r²SCAN+rVV10 run on RbGd2CuSe4 (space group Cmcm, orthorhombic) finished: quadrupole coupling size (Gd) = 53.3 MHz, highest NQR line (Gd) = 26.7 MHz, field gradient Vzz (Cu) = -2.44 ×10²¹ V/m², field gradient's asymmetry (Cu) = 0.90, quadrupole coupling size (Cu) = 13.0 MHz, highest NQR line (Cu) = 7.32 MHz
r²SCAN run on NaMgAlH6 (space group P42nm, tetragonal) finished: quadrupole coupling size (Mg) = 1.99 MHz, highest NQR line (Mg) = 0.597 MHz, field gradient Vzz (Al) = 0.38 ×10²¹ V/m², field gradient's asymmetry (Al) = 0.36, quadrupole coupling size (Al) = 1.34 MHz, highest NQR line (Al) = 0.392 MHz
r²SCAN run on double perovskite Sr2MgUO6 finished: quadrupole coupling size (Mg) = 0.568 MHz, highest NQR line (Mg) = 0.168 MHz, field gradient Vzz (U) = 6.41 ×10²¹ V/m², field gradient's asymmetry (U) = 0.97
r²SCAN run on double perovskite Ca2ScSbO6 finished: quadrupole coupling size (Sc) = 2.97 MHz, highest NQR line (Sc) = 0.582 MHz, field gradient Vzz (Sb) = -1.39 ×10²¹ V/m², field gradient's asymmetry (Sb) = 0.79, quadrupole coupling size (Sb) = 18.2 MHz, highest NQR line (Sb) = 5.00 MHz
r²SCAN run on La2MgRh4As3 (space group P-4m2, tetragonal) finished: quadrupole coupling size (Mg) = 1.16 MHz, highest NQR line (Mg) = 0.349 MHz
r²SCAN run on La2NiN3 (space group Immm) finished: quadrupole coupling size (Ni) = 35.9 MHz, highest NQR line (Ni) = 18.9 MHz
r²SCAN run on BaMgAgGe2 (space group I-4m2, tetragonal) finished: quadrupole coupling size (Ge) = 37.2 MHz, highest NQR line (Ge) = 5.88 MHz
r²SCAN run on Li3Mg2TaO6 (space group C2/m, monoclinic) finished: quadrupole coupling size (Ta) = 724 MHz, highest NQR line (Ta) = 152 MHz
r²SCAN+U run on CsCrAs2O7 (space group P21/c, monoclinic) finished: quadrupole coupling size (Cr) = 2.55 MHz, highest NQR line (Cr) = 1.34 MHz
r²SCAN run on Na3Ce3TiS8 (space group R-3m, rhombohedral) finished: quadrupole coupling size (Ti) = 3.69 MHz, highest NQR line (Ti) = 0.791 MHz
r²SCAN run on Ni2ZrSi (space group Cmcm) finished: quadrupole coupling size (Zr) = 19.2 MHz, highest NQR line (Zr) = 5.73 MHz, field gradient Vzz (Si) = 1.20 ×10²¹ V/m², field gradient's asymmetry (Si) = 0.07
r²SCAN+rVV10 run on anti-Ruddlesden-Popper Ca4Sb2O (space group I4/mmm) finished: quadrupole coupling size (O) = 1.99 MHz, highest NQR line (O) = 0.598 MHz